Computed values

CsH₂SI (Pmma) by r2SCAN+SOC → heat of formation -0.85 eV atom⁻¹
CdBe₄S₄Se (I4̄m2) by r2SCAN meta-GGA → heat of formation -1.04 eV atom⁻¹
Zn4SnSb (P4/mmm) by DFT (PBEsol) → heat of formation 0.14 eV atom⁻¹
TlLaF₄ (P4/mmm) by TM → heat of formation -3.41 eV atom⁻¹
RbCuS (I4/mmm) by DFT (PBEsol) → heat of formation -0.69 eV atom⁻¹
La2YCd (P4/mmm) by r2SCAN+SOC → heat of formation -0.13 eV atom⁻¹
CdLu₂SiO₆ (R3̄) by DFT (PBEsol) → heat of formation -2.77 eV atom⁻¹
K₃CuO₂ (Ibam) by HSE06 hybrid DFT → heat of formation -0.97 eV atom⁻¹
CsRbS (R3̄m) by PET-OMAD-S (machine-learned potential) → heat of formation -1.05 eV atom⁻¹
RbZnP (P6̄m2) by MACE-MPA-0+D3(BJ) (machine-learned potential) → heat of formation -0.40 eV atom⁻¹
ScTi₅ (P6̄2m) by OFR2 → heat of formation 0.03 eV atom⁻¹
BaCaAgAu₂ (I4̄m2) by DFT (PBEsol) → heat of formation -0.56 eV atom⁻¹